Simulation summary

| formula | system | functional | remark | result |
|---|---|---|---|---|
| O vacancy near the interface of SiO2 on the polar faces of Al0.25Ga0.75N | 1.0 Å into a-SiO2 from interface 1, where SiO2 meets the metal-polar (0001) face of Al0.25Ga0.75N, neighbours: 1 Al, 1 Si | hybrid DFT (HSE06) | one site in one model | total spin moment in charge state +1 1 μ_B; shortest distance between neighboring atoms across the vacancy, Si-Al, charge state +1 3.27 Å; largest atomic Hirshfeld spin population, on Si, charge state +1 0.43 μ_B |
| O atom in an interstitial position near the boundary between orthorhombic Hf0.5Zr0.5O2(100) and amorphous Al2O3 | within amorphous Al2O3, 2.4 Å off interface 1, attached to 4 Al in charge state q = 0, to 3 Al in charge state q = -2 | hybrid DFT (HSE06) | one site in one model | total spin moment in charge state -2 0.00 μ_B; shortest bond distance from the O atom, to a neighbouring Al, charge state -2 1.735 Å; IAO charge of the O atom, charge state -2 -0.92 e |
| V_O near the interface of amorphous SiO2 deposited on monolayer MoS2 | within a-SiO2, 7.5 Å beyond interface 1, first shell of 2 Si | HSE06+D3(BJ) | one site in one model | total spin moment in charge state +2 0.00 μ_B; d_min(Si–Si) across the vacancy, q = +2 4.45 Å |
| O interstitial at SiO2/4H-SiC interfaces on the two polar faces | 7.2 Å deep on the 4H-SiC side of interface 1, Si-face 4H-SiC(0001)/SiO2, 1 C + 2 Si bonds at q = +2, 4 Si bonds at q = -2 | hybrid DFT (HSE06) | one site in one model | total spin moment in charge state +2 0.00 μ_B; shortest bond distance from the O atom, to a neighbouring C, charge state +2 1.318 Å; IAO charge of the O atom, charge state +2 -0.50 e |
| an N vacancy with added H near the interface of Si3N4 on the polar faces of Al0.25Ga0.75N | 1.4 Å into the Al0.25Ga0.75N from interface 1, the metal face, (0001), of Al0.25Ga0.75N against Si3N4 | hybrid DFT (HSE06) | one site in one model | total spin moment in charge state 0 0.00 μ_B; shortest bond distance from the H atom, to a neighbouring Ga, charge state 0 1.614 Å; IAO charge of the H atom, charge state 0 -0.18 e |
| C_O with added H near the a-SiO2/a-InGaZnO4 interface | 2.2 Å into the a-InGaZnO4 from interface 2 | hybrid DFT (HSE06) | one site in one model; the passivant doesn't stay bonded at the defect | total spin moment in charge state +5 0.00 μ_B |
| W on Hf's site near the interface of monoclinic HfO2(001) on amorphous SiO2 | 1.1 Å into the monoclinic HfO2 from interface 2, at a site bonded to 7 O | hybrid DFT (HSE06) | one site in one model | total spin moment in charge state +2 0.00 μ_B; shortest bond distance from the W atom, to a neighbouring O, charge state +2 1.754 Å; IAO charge of the W atom, charge state +2 2.08 e |
| interstitial-type O defect near the boundary of non-crystalline Hf0.5Zr0.5O2 on non-crystalline SiO2 | within amorphous Hf0.5Zr0.5O2, 1.2 Å off interface 1, attached to 3 Zr in charge state q = +1, to 3 Zr in charge state q = -2 | hybrid DFT (HSE06) | one site in one model; the defect moves or rebonds away from this site | total spin moment in charge state 0 0.00 μ_B; shortest bond distance from the O atom, to a neighbouring Zr, charge state 0 2.038 Å; IAO charge of the O atom, charge state 0 -0.77 e |